DFT results

At the HSE06 hybrid DFT level, Mn3AlO6 (C2/m) shows a calculated band gap Eg of 0.00 eV.